DFT results

Q: What does DD-PBE0 on HSE06 geometries give for platinum at the zirconium position (PtZr) in monoclinic ZrO2 (charge -3, spin 1/2, about C1 symmetry, nucleus: Zr with 7 O at 2.08 to 2.31 Å and 1 Pt at 2.79 Å, 2.79 Å from the atom with the most spin) (remark: not checked against measurements; this charge is never the stable one)?
A: The quadrupole coupling eQVzz/h of ⁹¹Zr is 17.8 MHz.

Task: estimate the PBEsol on HSE06 geometries result for aluminum at the hafnium position paired with silicon at the hafnium position (AlHf–SiHf) in HfZrO4 (No. 7) (polar orthorhombic phase, Hf and Zr in alternate (001) planes, charge 0, spin 1/2, about C1 symmetry, nucleus: Zr with 7 O at 2.05 to 2.32 Å, 3.44 Å from the atom with the most spin) (remark: a lower, rearranged state exists).
Answer: quadrupole coupling eQVzz/h of ⁹¹Zr -22.4 MHz and net spin on the atom (in its Voronoi cell) 0.000 electrons